[PBE] ordered SnSe0.25S0.75 (Pm): electron effective mass = 0.20 m_0
[vdW-DF] CdZnMg4O6 (Pm): electron effective mass = 0.27 m_0
[PBE] Pb2SO, sheet (remark: doubtful): electron effective mass = 0.65 m_0
[vdW-DF-C09] ReMnS4 (P-1) (remark: doubtful): electron effective mass = 2.99 m_0